Simulation summary

crystal & symmetry & functional & result \\
\hline
CdCe$_2$N$_2$Se$_2$ & P4$_2$/nmc, no. 137 & DFT-r2SCAN & κ$_{ph}$,a (300 K, r2SCAN BTE) 7.10 W/m·K; r2SCAN lattice thermal conductivity κ$_L$ in the b direction at room temperature from the phonon Boltzmann equation 7.10 W/m·K; lattice contribution to the c-axis thermal conductivity at room temperature from Boltzmann transport theory at the r2SCAN level 1.87 W/m·K; cutoff MFP giving half of the total lattice thermal conductivity at room temperature by the BTE with the r2SCAN meta-GGA 12.9 nm; isotopically pure average lattice thermal conductivity at room temperature (r2SCAN, BTE) 5.41 W/m·K; four-phonon contribution to the total scattering rate of heat-carrying phonons at room temperature (BTE, r2SCAN) 8.0 % \\
Pd$_2$RbP$_2$ & P4/mmm, no. 123 & DFT-r2SCAN & enthalpy of formation -0.49 eV atom⁻¹ \\